Calculated properties

Calculations on Zr<sub>3</sub>InB (Pm-3m, cubic) with r2SCAN yield a net magnetization of 0.00 μB/atom.

With r²SCAN+U+V (U and V by linear response), we obtain for chromium antimony triselenide (Pnma, orthorhombic) (element: Cr) a maximum local magnetic moment (r2SCAN+U+V) of 3.35 Bohr magnetons.

Calculations on Au<sub>2</sub>IBr (C2/m, monoclinic) with r²SCAN+rVV10 yield a calculated energy gap of 2.04 eV.

Experimentally, MnO (Fm-3m) has an ordered moment of 4.892 μB (for Mn, bulk). With r2SCAN, we obtain for wurtzite manganese(II) oxide a largest site-resolved magnetic moment of 3.88 Bohr magnetons, a μ_0M_s of 0.00 T and a ferromagnetic stabilization energy relative to the lowest competing magnetic order of -225 meV per magnetic atom.

With r²SCAN+rVV10, we obtain for Tl<sub>2</sub>HgSiTe<sub>4</sub> (C222, orthorhombic) a formation enthalpy of -0.21 eV/atom.

Calculations on K2AgVCl6 (C2/m) with HSE06 yield a calculated energy gap of 2.60 eV.

With PBE, we obtain for K2Ag4Se3 (P-4m2) a net magnetization of 0.00 μB/atom.

With r2SCAN, we obtain for V<sub>5</sub>S<sub>4</sub> (I4/m, tetragonal) a crystal density of 5.04 g/cm^3.